r²SCAN+SOC gives Hf at the Sn position (Hf_{Sn}) in Cu3Au-type Ni3Sn (1 in 8) a density of states within about 0.4 eV of the Fermi level of 0.739 states/eV per atom.

AM05 predicts that CsMgTlTe2 (space group C2/m) has a formation energy of -0.8 eV/atom.

GGA-PBEsol gives the (101) tetragonal intermetallic Y4Sc3 surface (space group I4/mmm) (10.2 Å film) a work function of 3.2 eV.

r²SCAN+SOC predicts that Au at the Nb position (Au_{Nb}) in D022 niobium trialuminide (1 in 9) has a substitution energy of 2.4 eV.

PET-OMat-S (machine-learned potential) gives orthorhombic intermetallic Co5Ag3 (space group Cmmm) an elastic Debye temperature of 326.1 K.

WC gives cubic BaCaCoO6W (space group F-43m) (remark: doubtful: the cell and its end members may not have kept one structure) an energy of mixing from Ba2CoWO6 and Ca2CoWO6 in the Fm-3m structure of 16.17 meV/atom.

LDA gives a neutral Si vacancy defect (Vac_{Si}) in tetragonal SiTaTe (space group P4/nmm) (24-atom cell, from the pure elements) (remark: doubtful: it includes the strain energy of another functional's geometry) a formation energy of 3.2 eV.

HISS gives a sheet of Hf2SnS6 an ionization energy of 7.7 eV.